DFT results

| compound | space group | system | method | result |
|---|---|---|---|---|
| MgScNi | P4/mmm | (101) surface, 9.1 Å film | PBEsol | surface energy 1.53 J m⁻² |
| Mg5ZnGa6 | Immm | Al-for-Mg substitution (site 1 of 3), 1 out of 15 | PBEsol | average DOS within approximately ±0.4 eV of the Fermi level 0.350 states/eV per atom |